Calculated properties

At the r2SCAN meta-GGA level, Y3LuSi4 (space group Cm, No. 8) shows a mean interatomic distance between lutetium and its 6 nearest neighbouring atoms of 2.947 angstrom.

At the r2SCAN+D3(BJ) level, LuClBr2 (space group C2/m, No. 12) shows a mean interatomic distance between lutetium and its 6 nearest neighbouring atoms of 2.692 angstrom.